Simulation summary

1. dissociation of adsorbed CH3CHCHC into adsorbed CH2CHCHC and H on Mo(110): r2SCAN+rVV10//rev-vdW-DF2 (remark: not checked against measurements) reaction energy at infinite separation of the adsorbed species -0.71 eV
2. bare Ru(0001), reaction Ru(cymene)(chd) → C16H21Ru* + H* (by C-H scission; Ru(cymene)(chd) = (1,3-cyclohexadiene)(p-cymene)ruthenium) at a full inhibitor layer of acetylacetone (enol) (bound by Hacac → C5H7O2* + ½ H2; 2.5 per nm²), 1.57 nm² cell: rev-vdW-DF2//r2SCAN+rVV10 (remark: not checked against measurements; a spectator ligand has slipped on or left its metal; other bonds change too; the inhibitors move aside, over an unknown barrier) ΔE_rxn (separated reactants → adsorbed products) -0.13 eV
3. amorphous SiO2 with 4.1 OH per nm², reaction O-H* + Ru(dmpd)2 → O-Ru(dmpd)* + Hdmpd (Ru(dmpd)2 = bis(2,4-dimethylpentadienyl)ruthenium) at a full inhibitor layer of bis(dimethylamino)dimethylsilane (bound by SiMe2(NMe2)2 + H* → SiC4H12N* + C2H7N; 2.1 per nm²), 1.45 nm² cell: rev-vdW-DF2//r2SCAN+rVV10 (remark: not checked against measurements; one patch of a glass that a learned potential made; the separated products may be too high; the slab has a lower form) ΔE_rxn (separated reactants → separated products) 1.69 eV